DFT results

hybrid DFT (HSE06) run on Tl2Pb2Se3 (#166) finished: computed VBM–CBM gap = 0.27 eV
hybrid DFT (HSE06) run on RbBaCuC4 (R3m) finished: computed VBM–CBM gap = 4.19 eV
DFT (r2SCAN) run on SrSeO3 (#11) finished: computed VBM–CBM gap = 4.23 eV
hybrid DFT (HSE06) run on Sc2SnF8 (#63) finished: computed VBM–CBM gap = 5.12 eV
DFT-PBE run on alpha-La2S3 finished: computed VBM–CBM gap = 0.90 eV [lab value: La2S3 (phase not stated): band gap 2.8 eV]
DFT-PBE run on NaMnCrF6 (R3) finished: computed VBM–CBM gap = 1.67 eV
HSEsol run on ordered KBr0.5Cl0.5 (#141) finished: computed VBM–CBM gap = 5.86 eV
hybrid DFT (HSE06) run on Ba2(BO3)Br (P-3m1) finished: computed VBM–CBM gap = 4.89 eV
hybrid DFT (HSE06) run on CsRb2Au3Bi2 (#160) finished: computed VBM–CBM gap = 1.40 eV
r2SCAN+rVV10 run on NiSb2 (#205) finished: computed VBM–CBM gap = 0.00 eV
hybrid DFT (HSE06) run on CaWO4 (I41/a) finished: computed VBM–CBM gap = 5.70 eV
r2SCAN+D4 run on ZrTa2Te6 (#162) finished: computed VBM–CBM gap = 0.00 eV